Calculated properties

decomposition of adsorbed Ru(PF3)4 to adsorbed Ru(PF3)3 and adsorbed PF3 on the Ru(0001) surface was studied in RPBE//rev-vdW-DF2 (remark: the saddle has no imaginary mode on a rigid slab), where its activation energy from the adsorbed reactant equals 0.07 eV.

Within RPBE//rev-vdW-DF2, dissociation of adsorbed SiHOC(CH3)(CHC(CH3)(O)) into acac* and SiH* on Mo(110) (acac: acetylacetonate) is found to have an activation energy from the adsorbed reactant of 0.01 eV.